First-principles data

When an H atom (neighbours Ga at 1.64 Å (which has 3 O), In at 2.11 Å (5 O); nearest O at 2.74 and 2.84 Å) at an O vacancy holding two H (charge +2; as one H on metal and a hydroxyl; the missing O was bonded to 1 In and 2 Ga; nearest metals Ga at 1.9 Å, In at 2.1 Å, Ga at 2.5 Å, In at 3.1 Å and Ga at 3.5 Å) in amorphous phase of In-Ga-Zn-O with 2:3:1 cation stoichiometry is calculated with DFT-r2SCAN (remark: such values missed their lab check, which had only other elements; a learned potential made the glass), the ²H quadrupole coupling constant C_Q is 0.070 MHz and the EFG asymmetry parameter η is 0.11.
When an H atom (neighbours Ga at 1.67 Å (which has 3 O), Ga at 1.73 Å (3 O); nearest O at 2.73 and 2.80 Å) at an O vacancy holding two H (charge +2; as one H on metal and a hydroxyl; the missing O was bonded to 3 Ga; nearest metals Ga at 1.8 Å, Ga at 1.8 Å, Ga at 2.5 Å, Ga at 3.3 Å and Ga at 3.4 Å) in gallium zinc oxide (amorphous, 5 Ga per 1 Zn) is calculated with DFT-r2SCAN (remark: such values missed their lab check, which had only other elements; a learned potential made the glass), the ²H quadrupole coupling constant C_Q is 0.077 MHz and the EFG asymmetry parameter η is 0.24.
We ran DFT-r2SCAN on an H atom (neighbours Zn at 1.70 Å (which has 4 O), Zn at 1.82 Å (5 O); nearest O at 2.56 and 2.63 Å) at interstitial H (charge -1; as H on metal; nearest metals Zn at 1.7 Å, Zn at 1.8 Å, Ga at 3.1 Å, Zn at 3.1 Å and Ga at 3.2 Å) in amorphous phase of In-Ga-Zn-O with 3:2:1 cation stoichiometry (remark: such values missed their lab check, which had only other elements; a learned potential made the glass; usually not the lowest form at this charge) and found that its ²H quadrupole coupling constant C_Q is 0.059 MHz and its EFG asymmetry parameter η is 0.13.
We ran DFT-r2SCAN on an H atom (neighbours Ga at 1.57 Å (which has 3 O), In at 2.19 Å (5 O), In at 2.32 Å (5 O); nearest O at 2.40 and 2.58 Å) at an O vacancy holding one H (charge +1; as H on metal; the missing O was bonded to 2 In and 2 Ga; nearest metals In at 1.9 Å, Ga at 2.0 Å, In at 2.1 Å, Ga at 2.9 Å and Ga at 3.6 Å) in indium gallium oxide (amorphous, 2 In per 1 Ga) (remark: such values missed their lab check, which had only other elements; a learned potential made the glass; includes a lasting rearrangement of the glass) and found that its ²H quadrupole coupling constant C_Q is 0.073 MHz and its EFG asymmetry parameter η is 0.32.
When an H atom (of a hydroxyl; nearest O at 0.982 and 1.89 Å; its O has Ga at 1.87 Å (which has 4 O), Ga at 2.00 Å (5 O)) at interstitial H (charge -1; as a hydroxyl; nearest metals Ga at 2.3 Å, Ga at 2.4 Å, Ga at 2.6 Å, Ga at 3.0 Å and In at 3.3 Å) in indium gallium oxide (amorphous, 1 In per 2 Ga) is calculated with HSE06 on r2SCAN geometries (remark: such values missed their lab check, which had only other elements; a learned potential made the glass; metals trap two of the electrons, and in HSE06 such forms are almost never as stable as charge +1), the ²H quadrupole coupling constant C_Q is 0.242 MHz and the EFG asymmetry parameter η is 0.10.
We ran LAK on r2SCAN geometries on an H atom (neighbours Ga at 1.83 Å (which has 3 O), In at 1.86 Å (5 O), Ga at 2.11 Å (4 O); nearest O at 2.48 and 2.52 Å) at an O vacancy holding one H (charge -1; as H on metal; the missing O was bonded to 1 In and 2 Ga; nearest metals Ga at 1.3 Å, Ga at 1.8 Å, In at 2.4 Å, Ga at 3.1 Å and Ga at 3.6 Å) in amorphous In-Ga oxide (In:Ga = 1:5) (remark: such values missed their lab check, which had only other elements; a learned potential made the glass; the structure isn't a minimum in HSE06; it may ionize in a larger cell; metals trap two of the electrons, and in HSE06 such forms are almost never as stable as charge +1) and found that its ²H quadrupole coupling constant C_Q is -0.045 MHz and its EFG asymmetry parameter η is 0.39.
When an H atom (of a hydroxyl; nearest O at 1.062 and 1.41 Å; its O has Ga at 1.85 Å (which has 4 O), Ga at 1.87 Å (5 O)) at interstitial H (charge -1; as a hydroxyl; nearest metals Ga at 2.3 Å, Ga at 2.5 Å, Ga at 2.5 Å, Ga at 2.9 Å and In at 3.3 Å) in amorphous phase of In-Ga-Zn-O with 1:4:1 cation stoichiometry is calculated with HSE06 on r2SCAN geometries (remark: such values missed their lab check, which had only other elements; a learned potential made the glass; metals trap two of the electrons, and in HSE06 such forms are almost never as stable as charge +1; includes a lasting rearrangement of the glass), the ²H quadrupole coupling constant C_Q is 0.087 MHz and the EFG asymmetry parameter η is 0.27.
When an H atom (neighbours Zn at 1.61 Å (which has 3 O), Zn at 1.76 Å (3 O); nearest O at 2.71 and 2.79 Å) at an O vacancy holding two H (charge 0; as two H on metals; the missing O was bonded to 1 In and 2 Zn; nearest metals Zn at 1.9 Å, In at 2.1 Å, Zn at 2.1 Å, Zn at 2.8 Å and Zn at 3.0 Å) in amorphous phase of In-Ga-Zn-O with 5:1:6 cation stoichiometry is calculated with HSE06 on r2SCAN geometries (remark: such values missed their lab check, which had only other elements; a learned potential made the glass; includes a lasting rearrangement of the glass), the ²H quadrupole coupling constant C_Q is 0.087 MHz and the EFG asymmetry parameter η is 0.07.